Simulation summary

InGaZnO<sub>4</sub> quenched into the amorphous state at 270 K ps⁻¹, O atom (neighbours Ga at 1.88 Å (which has 3 O), Zn at 2.07 Å (4 O), In at 2.34 Å (6 O), In at 2.39 Å (5 O); 2.88 Å from the defect) at an O vacancy holding one H (charge +1; as H on metal; the missing O was bonded to 1 In and 2 Ga; nearest metals Ga at 1.8 Å, Ga at 2.0 Å, In at 2.5 Å, In at 3.2 Å and Zn at 3.2 Å) / r²SCAN (remark: such values missed their lab check; a learned potential made the glass; includes a lasting rearrangement of the glass) / quadrupole coupling C_Q of ¹⁷O: -3.45 MHz / field-gradient asymmetry η: 0.31